DFT (r2SCAN) predicts that C on O's site with added H near the interface of amorphous SiO2 on β-Ga2O3(-201) (3.2 Å into the β-Ga2O3 from interface 1) (remark: one site in one model; the passivant doesn't stay bonded at the defect; includes a wider rearrangement of the stack; an unsure charge correction; its depth differs with its charge; the same calculation in HSE06 missed its lab check) has an E(+7/-1) − EV(β-Ga2O3) of 1.94 eV.
hybrid DFT (HSE06) gives an O vacancy near the interface of amorphous Al2O3 on β-Ga2O3(-201) (3.1 Å into the amorphous Al2O3 from interface 1) (remark: one site in one model; one charge is only metastable; this method missed its lab check) an E(+1/0) − EV(β-Ga2O3) of 4.30 eV.